Computed values

We ran PBE0@PBE on In2GaN3 (P-3m1, No. 164) and found that its calculated electronic band gap is 2.3 eV. When Li7TaO6 (R3, No. 146) (on the lattice of Li7BiO6) is calculated with GGA-PBE, the calculated electronic band gap is 4.4 eV. We ran GGA-PBEsol on NbWO5 (Amm2, No. 38) and found that its mass per unit volume is 6.306 g/cm3, its mean nearest-neighbor separation is 1.911 Å, its a-axis length is 3.822 Å, its b lattice parameter is 3.793 Å, its unit-cell parameter c is 12.96 Å and its avg. NN distance at the Nb site (5 neighbors) is 1.943 Å. When tungsten disulphide (WS2) (P21/c, No. 14) (-3% uniaxial strain along [001]) is calculated with PW91, the density of electronic states g(E) within roughly 0.4 eV on either side of the Fermi level is 0.241 states/eV per atom. When YLuO3 (P3m1, No. 156) (-2% biaxial strain in the (0001) plane) is calculated with SCAN, the average electron effective mass is 0.55 m_e. When MgZn3O4 (I-42m, No. 121) (+3% biaxial strain in the (001) plane, other dimensions held) is calculated with SevenNet-l3i5 (machine-learned potential), the energy relative to the unstrained structure is 17.42 meV/atom and the average in-plane normal stress (+ tensile, − compressive) is 7.059 GPa. When K2AgFeF6 (Fm-3m, No. 225) is calculated with GGA-PBE (remark: not the ground state), the maximum site-projected spin moment is 4.114 Bohr magnetons. We ran GGA-PBE on Sn3SiGe4 (R3) (+1% biaxial strain in the (0001) plane) and found that its atomic volume is 25 Å³/atom. We ran GFN1-xTB (tight binding) on In6P2As3Sb (Cm, No. 8) and found that its lowest zone-center optical phonon frequency (negative if imaginary) is -28.06 cm-1. We ran vdW-DF2 on SiGe (Imm2, No. 44) (+0.5% biaxial strain in the (010) plane) and found that its average electron effective mass is 0.25 m_e. When Pb3Sn2ZnS6 (P4mm) (at 1.5 GPa) is calculated with GGA-PBEsol, the atomic volume is 23 Å³/atom. When V2O3 (Ia-3) is calculated with r²SCAN, the total magnetic moment per atom is 0.8 μ_B/atom. We ran GGA-PBE on an isolated sheet of In2Ga2SSe3 (+0.75% biaxial strain in its plane) (remark: doubtful) and found that its EA is 4.2 eV. We ran PET-OMAD-S (machine-learned potential) on ZrWO5 (Pmn21, No. 31) (+1.2% biaxial strain in the (010) plane) and found that its atomic volume is 15 Å³/atom. When Ni2PAsSe6 (Cm, No. 8) is calculated with TPSS (remark: doubtful: it includes the strain energy of another functional's geometry), the heat of formation is -0.1 eV/atom. We ran GGA-PBEsol on AgIn (P4/mmm, No. 123) and found that its a-axis length is 3.061 Å, its unit-cell parameter c is 4.159 Å, its mass per unit volume is 9.489 g/cm3 and its mean nearest-neighbor separation is 3.002 Å. When monoclinic titanium monoxide (+2% biaxial strain in the (001) plane, other dimensions held) is calculated with GGA-PBEsol, the energy relative to the unstrained structure is 12.95 meV/atom and the average in-plane normal stress (+ tensile, − compressive) is 9.509 GPa. We ran optB88-vdW on diiron silicide (Fe2Si) (P63/mmc, No. 194) (at 3 GPa) and found that its total magnetic moment per atom is 1.0 μ_B/atom. When an isolated sheet of zirconium nitride bromide (ZrNBr) (-1% biaxial strain in its plane) is calculated with SevenNet-l3i5+D3(BJ) (machine-learned potential), the lowest zone-center optical phonon frequency (negative if imaginary) is 33.17 cm-1. When MgCuAl4O8 (F-43m) (+2% uniaxial strain along [001], other dimensions held) is calculated with GGA-PBEsol, the maximum site-projected spin moment is 0.606 Bohr magnetons, the energy relative to the unstrained structure is 2.591 meV/atom and the uniaxial stress σ (positive in tension) is 4.908 GPa. When Ba2TiSnO6 (P4/mmm, No. 123) (at 2.5 GPa) is calculated with DFT-LDA, the atomic volume is 13 Å³/atom. When an isolated sheet of PbTl2GeTe2 (-1.2% uniaxial strain along a shortest lattice vector) is calculated with GGA-PBE (remark: doubtful), the density of electronic states g(E) within roughly 0.2 eV on either side of the Fermi level is 0.040 states/eV per atom. When WMoTe4 (Pm, No. 6) (+2% biaxial strain in the (001) plane) is calculated with PBE+D3(BJ), the density of electronic states g(E) within roughly 0.4 eV on either side of the Fermi level is 0.354 states/eV per atom, the energy relative to the unstrained structure is 9.774 meV/atom and the average in-plane normal stress (+ tensile, − compressive) is 3.206 GPa. When AlGa2P3 (I-4m2) is calculated with GFN1-xTB (tight binding), the atomic volume is 22 Å³/atom.